{"formula": "Mo2RuNi (100)", "sg": "I4/mmm", "case": "thickness t = 3.8 Å", "xc": "DFT (PBEsol)", "work function [eV]": 4.45}
{"formula": "Hf3Si (100)", "sg": "I-4", "case": "thickness t = 10.8 Å", "xc": "r2SCAN meta-GGA", "work function [eV]": 3.66}
{"formula": "HfTiNiSi2 (100)", "sg": "I-4m2", "case": "thickness t = 5.7 Å", "xc": "r²SCAN+rVV10", "work function [eV]": 4.15}
{"formula": "Zr3Ti2N5 (001)", "sg": "I4/mmm", "case": "thickness t = 11.1 Å", "xc": "DFT (PBEsol)", "work function [eV]": 2.18}
{"formula": "MnFeGe (010)", "sg": "Pmmn", "case": "thickness t = 9.4 Å", "xc": "DFT (PBEsol)", "work function [eV]": 4.58}
{"formula": "VTlF2 (11-20)", "sg": "R-3m", "case": "thickness t = 6.5 Å", "xc": "HSE06 hybrid DFT", "remark": "doubtful", "work function [eV]": 2.90}
{"formula": "BaTaSe3 (10-10)", "sg": "P63/mmc", "case": "thickness t = 18.4 Å", "xc": "GAM", "work function [eV]": 3.10}
{"formula": "WMoGe4 (010)", "sg": "Cmmm", "case": "thickness t = 4.1 Å", "xc": "r2SCAN meta-GGA", "work function [eV]": 4.59}
{"formula": "La3B2N4", "case": "(100) film, about 7 Å thick", "xc": "HSE06 hybrid DFT", "work function [eV]": 2.82}
{"formula": "MoO2Cl2", "case": "N substituting for O (site 2 of 2) in a sheet, 25% N", "xc": "DFT-LDA", "work function [eV]": 7.80}
{"formula": "CaAu2Si2 (100)", "sg": "I4/mmm", "case": "thickness t = 8.6 Å", "xc": "r²SCAN+SOC", "work function [eV]": 4.22}
{"formula": "RhCu5 (10-10)", "sg": "R32", "case": "thickness t = 7.6 Å", "xc": "r²SCAN+SOC", "work function [eV]": 4.48}
{"formula": "ZrNiSi2 (001)", "sg": "Cmcm", "case": "thickness t = 5.7 Å", "xc": "BEEF-vdW", "work function [eV]": 4.66}
{"formula": "Ba2As", "case": "thin (100)-oriented layer, thickness ≈ 10 Å, Sr substituted for the outermost Ba", "xc": "HSE06 hybrid DFT", "work function [eV]": 1.96}
{"formula": "Hf6Si2P (10-10)", "sg": "P-62m", "case": "thickness t = 18.6 Å", "xc": "r2SCAN meta-GGA", "work function [eV]": 3.95}
{"formula": "HfSn2PtSe8", "case": "substitutional antimony on the tin site (site 2 of 2) in a sheet, 1 of 6 replaced", "xc": "r²SCAN+D3(BJ)-ATM", "work function [eV]": 5.50}
{"formula": "LaPdAg2In4 (10-10)", "sg": "R-3m", "case": "thickness t = 6.7 Å", "xc": "HSE06 hybrid DFT", "work function [eV]": 3.96}
{"formula": "TiPdAu2", "sg": "Pmmn", "case": "(100) surface, 7.0 Å film", "xc": "r2SCAN meta-GGA", "work function [eV]": 4.76}
{"formula": "Rb4Hg2O", "sg": "C2/m", "case": "(110) surface, 12.3 Å film", "xc": "vdW-DF3-opt1", "work function [eV]": 2.06}
{"formula": "AgCu9 (101)", "sg": "P4/m", "case": "thickness t = 12.2 Å", "xc": "DFT (PBEsol)", "work function [eV]": 4.49}
{"formula": "Hf2Rh2Au (100)", "sg": "P4/mbm", "case": "thickness t = 11.0 Å", "xc": "DFT (PBEsol)", "work function [eV]": 3.90}
{"formula": "Co5Ni2 (001)", "sg": "C2/m", "case": "thickness t = 5.4 Å", "xc": "r2SCAN meta-GGA", "work function [eV]": 4.29}
{"formula": "ThSe", "case": "thin (110)-oriented layer, thickness ≈ 10 Å, La substituted for the outermost Th", "xc": "HSE06 hybrid DFT", "work function [eV]": 1.66}
{"formula": "Mg4Pt2GaSi (11-20)", "sg": "P-6m2", "case": "thickness t = 6.5 Å", "xc": "r2SCAN meta-GGA", "work function [eV]": 4.11}
{"formula": "AuPd2InSn2 (10-10)", "sg": "P-3m1", "case": "thickness t = 11.9 Å", "xc": "r²SCAN+SOC", "work function [eV]": 4.44}
{"formula": "VPtB (001)", "sg": "Cmcm", "case": "thickness t = 10.2 Å", "xc": "SOGGA", "work function [eV]": 4.56}
{"formula": "RuIrO4 (110)", "sg": "I41md", "case": "thickness t = 11.2 Å", "xc": "MS-B86bl", "work function [eV]": 5.64}
{"formula": "Ca2Cu2Si", "sg": "C2/c", "case": "(010) surface, 11.0 Å film", "xc": "r²SCAN+D3(BJ)", "work function [eV]": 3.18}
{"formula": "CaIrSn", "case": "thin (100)-oriented layer, with a thickness of about 11 Å, orientation given in the ordered crystal's own axes", "xc": "WC", "work function [eV]": 3.41}
{"formula": "CuIn3 (010)", "sg": "P21/m", "case": "thickness t = 7.9 Å", "xc": "HSEsol", "work function [eV]": 3.98}
{"formula": "Sc6SiSe3S2 (010)", "sg": "C2/m", "case": "thickness t = 5.6 Å", "xc": "r2SCAN meta-GGA", "work function [eV]": 2.84}
{"formula": "PuPt (001)", "sg": "Cmcm", "case": "thickness t = 4.2 Å", "xc": "DFT (PBEsol)", "work function [eV]": 3.39}